First-principles data

* an adlayer of atomic Al on Al/Sc-terminated Al3Sc(111), 1.16 nm² cell: optB88-vdW//rev-vdW-DF2 (remark: not checked against measurements) mean formation energy per adsorbate (0.9 per nm², against Al(s)) -0.02 eV, mean formation energy per adsorbate (13.8 per nm², against Al(s)) -0.09 eV, mean formation energy per adsorbate (16.4 per nm², against Al(s)) -0.04 eV